First-principles data

1. Hf4Nb3C6 (R-3m): r2SCAN meta-GGA enthalpy of formation -0.58 eV per atom
2. Hf2ZrTiO8 (C2/m, #12): MS2 (remark: doubtful: it includes the strain energy of another functional's geometry) enthalpy of formation -3.54 eV per atom
3. Ba2HgP2 (Cmc21): PET-OMAD-S (machine-learned potential) enthalpy of formation -0.85 eV per atom
4. Cu2CrGeSe4 (Pmn21): DFT (PBEsol) enthalpy of formation -0.16 eV per atom